compound	symmetry	system	method	remark	result	experiment
Ba4AsS3	Pm-3m, No. 221	-	r2SCAN	-	Poisson's ratio νH in the Hill approximation 0.282; aggregate compressional wave velocity VP 3.973 km s⁻¹; polycrystalline transverse sound velocity 2.187 km s⁻¹; Debye temperature ΘD from the average sound velocity 223.9 K	-
fcc Ar	-	-	r²SCAN+D3(BJ)	-	Poisson's ratio νH in the Hill approximation 0.249	Poisson's ratio = 0.27 (solid, 60 K, sonic)
Cs2RbAsF6	Fm-3m, No. 225	-	vdW-DF3-opt1	-	Poisson's ratio νH in the Hill approximation 0.332; aggregate compressional wave velocity VP 3.575 km s⁻¹; polycrystalline transverse sound velocity 1.793 km s⁻¹; Debye temperature ΘD from the average sound velocity 218.8 K	-
TaMo	Fd-3m, No. 227	-	PBEsol	-	Poisson's ratio νH in the Hill approximation 0.364; aggregate compressional wave velocity VP 4.924 km s⁻¹; polycrystalline transverse sound velocity 2.275 km s⁻¹; Debye temperature ΘD from the average sound velocity 300.7 K	-
Lu3TlC	Pm-3m, No. 221	-	r2SCAN	-	Poisson's ratio νH in the Hill approximation 0.164; aggregate compressional wave velocity VP 4.230 km s⁻¹; polycrystalline transverse sound velocity 2.681 km s⁻¹; Debye temperature ΘD from the average sound velocity 315.3 K	-
Ba4Ni	Pm-3m	-	LDA	-	Poisson's ratio νH in the Hill approximation 0.309; aggregate compressional wave velocity VP 2.598 km s⁻¹; polycrystalline transverse sound velocity 1.366 km s⁻¹; Debye temperature ΘD from the average sound velocity 132.3 K	-
Cs2NaTbCl6	Fm-3m, No. 225	-	r2SCAN	-	Poisson's ratio νH in the Hill approximation 0.259; aggregate compressional wave velocity VP 3.289 km s⁻¹; polycrystalline transverse sound velocity 1.877 km s⁻¹; Debye temperature ΘD from the average sound velocity 197.2 K	-
Sr2CuSb	Fm-3m, No. 225	-	PBEsol	-	Poisson's ratio νH in the Hill approximation 0.243; aggregate compressional wave velocity VP 3.678 km s⁻¹; polycrystalline transverse sound velocity 2.144 km s⁻¹; Debye temperature ΘD from the average sound velocity 231.4 K	-
Mn2RuZnC	P4/mmm	-	PBEsol	not the ground state	Poisson's ratio νH in the Hill approximation 0.302; aggregate compressional wave velocity VP 6.363 km s⁻¹; polycrystalline transverse sound velocity 3.388 km s⁻¹; Debye temperature ΘD from the average sound velocity 500.1 K	-
InHF2	P63/mmc	-	PBEsol	doubtful: two programs disagree under PBEsol	Poisson's ratio νH in the Hill approximation 0.450; polycrystalline transverse sound velocity 0.863 km s⁻¹; Debye temperature ΘD from the average sound velocity 110.5 K	-
Cu3Mg	Pm-3m	on the lattice of Cu3Ag	r2SCAN	-	Poisson's ratio νH in the Hill approximation 0.315; aggregate compressional wave velocity VP 5.012 km s⁻¹; polycrystalline transverse sound velocity 2.607 km s⁻¹; Debye temperature ΘD from the average sound velocity 369.6 K	-
HfPt3	Pm-3m, No. 221	on the lattice of CrPt3	PBEsol	-	Poisson's ratio νH in the Hill approximation 0.308; aggregate compressional wave velocity VP 5.377 km s⁻¹; polycrystalline transverse sound velocity 2.829 km s⁻¹; Debye temperature ΘD from the average sound velocity 387.2 K	-
Ba2CaSeO6	Fm-3m, No. 225	-	vdW-DF3-opt2	-	Poisson's ratio νH in the Hill approximation 0.242; aggregate compressional wave velocity VP 6.104 km s⁻¹; polycrystalline transverse sound velocity 3.560 km s⁻¹; Debye temperature ΘD from the average sound velocity 488.9 K	-
rock salt RbH	-	-	r²SCAN+rVV10	-	Poisson's ratio νH in the Hill approximation 0.218; aggregate compressional wave velocity VP 3.023 km s⁻¹; polycrystalline transverse sound velocity 1.816 km s⁻¹; Debye temperature ΘD from the average sound velocity 200.9 K	-
Ta7Ni	Im-3m, No. 229	-	PBEsol	-	Poisson's ratio νH in the Hill approximation 0.362; aggregate compressional wave velocity VP 4.223 km s⁻¹; polycrystalline transverse sound velocity 1.964 km s⁻¹; Debye temperature ΘD from the average sound velocity 257.4 K	-
Sr2LuFeO6	Fm-3m, No. 225	-	vdW-DF2	-	Poisson's ratio νH in the Hill approximation 0.311; aggregate compressional wave velocity VP 5.899 km s⁻¹; polycrystalline transverse sound velocity 3.088 km s⁻¹; Debye temperature ΘD from the average sound velocity 430.8 K	-
V7Rh	Im-3m, No. 229	-	BEEF-vdW	-	Poisson's ratio νH in the Hill approximation 0.399	-
Ti7AlN2	Fm-3m, No. 225	-	HSE06	-	Poisson's ratio νH in the Hill approximation 0.381; aggregate compressional wave velocity VP 7.240 km s⁻¹; polycrystalline transverse sound velocity 3.175 km s⁻¹; Debye temperature ΘD from the average sound velocity 443.0 K	-
Ni3CuO	Pm-3m, No. 221	-	WC	-	Poisson's ratio νH in the Hill approximation 0.368; aggregate compressional wave velocity VP 5.974 km s⁻¹; polycrystalline transverse sound velocity 2.731 km s⁻¹; Debye temperature ΘD from the average sound velocity 421.2 K	-
Rb2PdH6	Fm-3m, No. 225	-	SOGGA	-	Poisson's ratio νH in the Hill approximation 0.292; aggregate compressional wave velocity VP 2.820 km s⁻¹; polycrystalline transverse sound velocity 1.528 km s⁻¹; Debye temperature ΘD from the average sound velocity 199.0 K	-
LaAu5	F-43m	-	r2SCAN	-	Poisson's ratio νH in the Hill approximation 0.431; aggregate compressional wave velocity VP 3.072 km s⁻¹; polycrystalline transverse sound velocity 1.067 km s⁻¹; Debye temperature ΘD from the average sound velocity 132.2 K	-
MnFePdNi	P2/m, No. 10	-	PBEsol	not the ground state	Poisson's ratio νH in the Hill approximation 0.304; aggregate compressional wave velocity VP 5.508 km s⁻¹; polycrystalline transverse sound velocity 2.925 km s⁻¹; Debye temperature ΘD from the average sound velocity 419.2 K	-
pyrite-type IrS2	-	-	PBEsol	-	Poisson's ratio νH in the Hill approximation 0.282; aggregate compressional wave velocity VP 5.823 km s⁻¹; polycrystalline transverse sound velocity 3.207 km s⁻¹; Debye temperature ΘD from the average sound velocity 429.6 K	-
Sr2CdSeO6	Fm-3m	on the lattice of Ba2CdSeO6	r2SCAN	-	Poisson's ratio νH in the Hill approximation 0.312; aggregate compressional wave velocity VP 5.298 km s⁻¹; polycrystalline transverse sound velocity 2.771 km s⁻¹; Debye temperature ΘD from the average sound velocity 385.5 K	-